Calculated properties

| Formula | Symmetry | System | Method | Remark | Formation enthalpy [eV] |
|---|---|---|---|---|---|
| ZnSn₂ | Fm3̄m | neutral H in an interstitial position (Hᵢ), Sn-rich limit, 24-atom supercell | vdW-DF-cx | doubtful: it includes the strain energy of another functional's geometry | 1.0 |
| CsLiCdO2 | C2/m | neutral H interstitial, 30-atom cell, from the pure elements | SevenNet-0 (machine-learned potential) | - | -0.2 |
| ordered K₀.₅Na₀.₅MgP | P4mm | neutral Na antisite on the Mg site (NaMg), 24-atom cell, μi = μi(pure element) | r2SCAN | - | 1.9 |
| Yb₂CdS₄ | I4₁/amd | neutral Cd monovacancy (VCd), 28-atom cell, μi = μi(pure element) | PET-OMat-S (machine-learned potential) | - | 3.6 |
| InGa₅AlAs₇ | R3m | neutral As monovacancy (VAs) (site 5 of 7), 42-atom cell, μi = μi(pure element) | r2SCAN+D3(BJ)-ATM | doubtful: it includes the strain energy of another functional's geometry | 2.2 |
| ordered W₀.₆Mo₀.₄S₂ | - | neutral W antisite on the Mo site (WMo) (site 1 of 2) in a sheet, 30-atom cell, μi = μi(pure element) | BLYP | doubtful: it includes the strain energy of another functional's geometry | 0.2 |
| HfZr₃NbN₅ | R3m | neutral Zr monovacancy (VZr) (site 3 of 3), 30-atom cell, μi = μi(pure element) | HSE06 | doubtful: it includes the strain energy of another functional's geometry | 2.7 |
| Cu₂HfSSe₂ | P1̄ | neutral S monovacancy (VS), 24-atom cell, μi = μi(pure element) | r2SCAN | - | 4.1 |